the Si3C (11-20) surface [P-6m2] (6.8 Å thick layer) was studied in r²SCAN, where its mean distance to the nearest neighbour equals 2.020 Å, its distance between the film's outermost nuclei equals 6.603 Å and its shortest distance between two atoms equals 1.371 Å. CuMnBr6 [C2/m] was studied in rVV10, where its lattice constant a equals 6.337 Å, its lattice constant b equals 10.99 Å and its lattice constant c equals 6.158 Å.